Computed values

- amorphous InGaZnO4 (cooled at 3 K/ps), O atom (bonded to 2 Ga and 1 Zn; 2.76 Å from the defect) at an O vacancy (charge 0; the missing O was bonded to 1 Ga and 3 Zn; nearest metals Ga at 1.6 Å, Zn at 1.8 Å, Zn at 1.8 Å, Zn at 3.1 Å and Ga at 3.4 Å): r2SCAN (remark: not checked against measurements; a learned potential made the glass; with the core hole its sign may differ) O 1s binding energy shift without final-state effects, relative to the O average in the defect-free film 0.18 eV, initial-state O 1s core-level shift (CLS) from the same atom's binding energy in the pristine structure 0.14 eV